Computed values

Calculations on gaseous V(OMe) (name: methoxovanadium) with B2GP-PLYP-D3(BJ)//ωB97X-D3(BJ) (remark: not checked against measurements) yield a vertical ionization energy of 6.61 eV, an adiabatic ionization energy of 6.34 eV, a vertical electron affinity of 0.62 eV, an adiabatic electron affinity of 0.67 eV and an anion vertical detachment energy of 0.71 eV.
With HSE06 (relaxed in HSE06), we obtain for O interstitial in amorphous In-Ga-Zn-O (In:Ga:Zn = 1:1:2) (peroxide configuration when the defect charge is 0, one O coordinated by Ga (1.94 Å) and two Zn (1.98, 2.24 Å), the other by two Zn (2.09, 2.22 Å), Fermi energy at the conduction band edge, relative to ½O2) (remark: a learned potential made the glass; not checked against measurements, and a related check on crystals missed; one site in one model) a formation energy (charge 0) of 0.85 eV, a formation energy (charge -1) of -0.02 eV and a formation energy (charge -2) of -1.42 eV.
With r²SCAN+rVV10, we obtain for Ir_5 cluster adsorbed on Ir(111) (most stable horizontal arrangement) a shortest Ir-Ir distance within the cluster of 2.54 Å, a shortest distance to a surface Ir atom of 2.53 Å, a net Bader charge on the cluster of -0.17 e, a net Hirshfeld spin moment on the cluster of 3.3 μB and an adhesion energy against the free cluster frozen in this shape (positive if bound) of 15.31 eV.
With HSE06-D3//r²SCAN+rVV10, we obtain for ZrCp(NMe2)3 adsorbed on AlN(0001), with NH2 on three in four of the top Al atoms and NH3 on the rest (coverage 1.00 per nm², intact) (remark: not checked against measurements; the slab has an unscreened polarization field) an adsorption energy (negative if bound) of -0.84 eV.
Calculations on the removal of one surface atom as AlF3(g) on F-containing a-Al2O3 after O → 2 F exchange at 1.8 O/nm² (rearranged structure) (A = 1.11 nm² per surface cell) with r²SCAN+rVV10 (remark: not checked against measurements; a rebuilt layer, which a real surface needn't reach; an upper bound; one patch of a glass that a learned potential made) yield a removal energy (at the easiest site found, with any ligands taken from the surface) of 3.31 eV.
With r²SCAN, we obtain for a nitrogen interstitial defect next to a tin substitutional in diamond cubic Si (space group No. 227) (charge -1, Cs symmetry, local vibrational mode: the highest of 3) a harmonic wavenumber of 914 cm-1, a harmonic wavenumber (64-site cell, one k-point) of 918 cm-1 and a harmonic wavenumber (¹⁵N in place of ¹⁴N at the defect's N) of 889 cm-1.
With ωB97M-V/SMD//B3LYP-D4, we obtain for the first transition state in the aqueous cleavage of the Ge-Ge bond of Ge(GeH3)(OH)2-GeH3 (a cluster model of germanium) by OH⁻ with N(CH3)4⁺ (3 further explicit waters, etchant at 1 mol/L, its parts already together, associative path; at this point: Ge-O forms) a Ge-Ge Wiberg bond order (bond to the leaving group) of 0.94, an intrinsic atomic orbital charge on the central Ge of 0.92 e, an intrinsic atomic orbital charge on the leaving Ge of 0.25 e and a Ge-O Wiberg bond order (forming bond) of 0.05.
Calculations on gaseous NbF2Cl (name: chlorodifluoroniobium) with ωB97X-D3(BJ) yield a zero-point energy of 0.134 eV.